Relaxed structures from a DFT study of W at the Σ7 (321)[-111] symmetric tilt grain boundary in fcc Rh

They can include metastable forms and reference structures, such as a clean host or a free molecule. Learned potentials proposed many of the starting structures, and made any amorphous part.

A bicrystal and its third vector (Rh143W), relaxed in r2SCAN:
144
Lattice="8.7772 -4.1051 -0.0038 2.1943 8.2103 -0.0019 -0.0119 -0.0025 24.8902" pbc="T T T"
Rh 4.862 -0.433 0.527
Rh 2.662 3.671 0.523
Rh 9.247 3.672 0.525
Rh 2.855 1.186 0.849
Rh 9.435 1.184 0.843
Rh 7.242 5.29 0.847
Rh 9.315 -1.678 1.374
Rh 7.121 2.427 1.373
Rh 4.931 6.535 1.38
Rh 0.514 -0.155 1.903
Rh 7.099 -0.155 1.9
Rh 4.901 3.952 1.9
Rh 7.136 -2.779 2.429
Rh 4.944 1.333 2.424
Rh 2.747 5.435 2.425
Rh 4.929 -1.334 2.948
Rh 2.732 2.777 2.945
Rh 9.315 2.773 2.947
Rh 2.737 0.14 3.409
Rh 9.316 0.14 3.407
Rh 7.118 4.242 3.406
Rh 0.55 1.611 3.938
Rh 7.131 1.613 3.933
Rh 4.936 5.716 3.939
Rh 7.136 -1.032 4.437
Rh 4.937 3.078 4.445
Rh 2.747 7.188 4.425
Rh 4.943 0.431 4.965
Rh 2.745 4.538 4.97
Rh 9.333 4.533 4.972
Rh 4.942 -2.213 5.473
Rh 2.745 1.875 5.456
Rh 9.33 1.893 5.469
Rh 9.323 -0.738 5.95
Rh 2.737 -0.741 5.953
Rh 7.124 3.363 5.956
Rh 0.557 0.738 6.496
Rh 7.122 0.737 6.471
Rh 4.942 4.844 6.486
Rh 7.133 -1.897 6.979
Rh 4.928 2.213 6.973
Rh 2.742 6.308 6.999
Rh 4.947 -0.423 7.469
Rh 2.735 3.684 7.49
Rh 9.321 3.668 7.475
Rh 2.735 1.023 8.002
Rh 9.338 1.031 8.013
Rh 7.127 5.127 8.004
Rh 9.324 -1.593 8.497
Rh 7.149 2.478 8.501
Rh 4.925 6.588 8.508
Rh 7.145 -0.14 9.032
Rh 4.919 3.976 9.032
Rh 0.561 -0.166 9.057
Rh 7.141 -2.777 9.507
Rh 4.948 1.332 9.494
W 2.762 5.446 9.546
Rh 4.935 -1.322 10.002
Rh 2.732 2.788 10.001
Rh 9.331 2.771 10.009
Rh 2.772 0.138 10.55
Rh 9.37 0.152 10.535
Rh 7.132 4.268 10.551
Rh 4.954 5.785 11.041
Rh 0.545 1.674 11.061
Rh 7.139 1.677 11.055
Rh 6.982 -1.215 11.626
Rh 4.82 2.916 11.588
Rh 2.596 7.001 11.628
Rh 5.006 0.429 11.921
Rh 9.383 4.525 11.925
Rh 2.823 4.511 11.958
Rh 1.719 0.428 12.965
Rh 8.278 0.425 12.96
Rh 6.075 4.532 12.983
Rh 3.711 -1.186 13.301
Rh 1.484 2.9 13.288
Rh 8.082 2.911 13.29
Rh 6.015 -2.439 13.829
Rh 3.832 1.688 13.821
Rh 1.625 5.775 13.83
Rh 6.039 0.146 14.354
Rh 3.86 4.256 14.389
Rh 10.437 4.253 14.35
Rh 8.193 -1.336 14.875
Rh 6.004 2.762 14.882
Rh 3.811 6.879 14.871
Rh 1.631 1.329 15.392
Rh 8.212 1.325 15.39
Rh 6.02 5.435 15.4
Rh 3.827 -0.139 15.861
Rh 1.632 3.959 15.856
Rh 8.219 3.96 15.854
Rh 6.008 -1.619 16.388
Rh 3.813 2.487 16.392
Rh 10.398 2.487 16.381
Rh 8.203 -3.082 16.895
Rh 6.007 1.021 16.896
Rh 3.812 5.131 16.898
Rh 1.617 -0.437 17.418
Rh 8.201 -0.438 17.415
Rh 6.008 3.667 17.419
Rh 1.617 2.206 17.917
Rh 8.2 2.204 17.916
Rh 6.006 6.313 17.92
Rh 3.822 0.734 18.404
Rh 1.627 4.841 18.403
Rh 8.211 4.839 18.4
Rh 6.004 -0.746 18.94
Rh 3.809 3.361 18.943
Rh 10.393 3.361 18.935
Rh 8.209 -2.217 19.419
Rh 6.015 1.888 19.423
Rh 3.82 5.996 19.424
Rh 1.626 0.428 19.923
Rh 8.208 0.428 19.919
Rh 6.015 4.534 19.922
Rh 1.624 3.072 20.448
Rh 8.208 3.072 20.446
Rh 3.819 -1.032 20.452
Rh 6.012 -2.499 20.955
Rh 3.818 1.607 20.956
Rh 1.623 5.713 20.954
Rh 5.999 0.133 21.486
Rh 3.804 4.239 21.483
Rh 10.387 4.238 21.484
Rh 8.196 -1.338 21.94
Rh 6.003 2.769 21.942
Rh 3.807 6.875 21.945
Rh 1.628 1.325 22.466
Rh 8.21 1.325 22.46
Rh 6.016 5.43 22.463
Rh 3.782 -0.159 22.989
Rh 1.588 3.946 22.985
Rh 8.171 3.945 22.985
Rh 6 -1.686 23.515
Rh 3.807 2.421 23.517
Rh 10.39 2.42 23.511
Rh 8.317 -2.924 24.041
Rh 6.122 1.181 24.043
Rh 3.927 5.284 24.044
Rh 1.544 -0.438 24.369
Rh 8.126 -0.439 24.361
Rh 5.933 3.668 24.364
